r2SCAN meta-GGA gives Rb2KRuO4 [C2] a me* (12° from [100]) of 7.8 m₀, an electron mass 12° off the ab-plane normal of 9.2 m₀ and an electron effective mass along the b axis of 11 m₀.
r2SCAN meta-GGA gives La(CN2)F [Cmcm] an electron effective mass along the b axis of 0.91 m₀, an electron effective mass along the c axis of 0.91 m₀ and an electron mass parallel to the a-axis of 1.2 m₀.
r2SCAN+rVV10 predicts that Cs2LiSrCl5 [Cmc21] has an electron mass parallel to the a-axis of 0.43 m₀, an electron effective mass along the c axis of 0.55 m₀ and an electron effective mass along the b axis of 0.66 m₀.
r2SCAN+U gives Ce4Mn4O11 [Pm, No. 6] an electron mass 13° off the ab-plane normal of 0.47 m₀ and a me* (13° from [100]) of 1.0 m₀.